Calculated properties

| formula | system | theory | mean length of the Ge atom's bonds to the host (in the second atomic layer (a threefold site)) [Å] | average Ge–host bond length for Ge in the sixth atomic layer [Å] |
|---|---|---|---|---|
| clean GaAs(001)-β2(2×4) | neutral Ge atom on Ga's site, 2.55 nm² cell | r²SCAN+rVV10 | 2.47 | 2.54 |